According to r²SCAN, Ru replacing Zn in zinc-blende ZnSe (1 in 16) (remark: doubtful: a missing or small moment may come from starting with too little spin, or none) has a net spin magnetization integrated over the cell of 2 μB and a maximum local spin moment of 1.434 μB.

According to MS-B86bl, Cd replacing Ag in AgAuF5 [C2/c, monoclinic] (1 in 4) has a net spin magnetization integrated over the cell of 1 μB and a maximum local spin moment of 0.487 μB.

At the r2SCAN+rVV10 level, Bi replacing Co in double perovskite PtCoLa2O6 (1 in 4) shows a net spin magnetization integrated over the cell of 8 μB and a maximum local spin moment of 2.561 μB.

According to WC, Y replacing La in SnFeLa2O6 [R-3, rhombohedral] (1 in 6) (remark: not the ground state) has a net spin magnetization integrated over the cell of 12 μB and a maximum local spin moment of 3.587 μB.